| formula | space group | functional | remark | ΔHf [eV/atom] |
|---|---|---|---|---|
| LaY2AlN | P4/mmm, No. 123 | HSE06 | doubtful: it includes the strain energy of another functional's geometry | -0.96 |
| HfIrCo4 | F-43m, No. 216 | r2SCAN | - | -0.31 |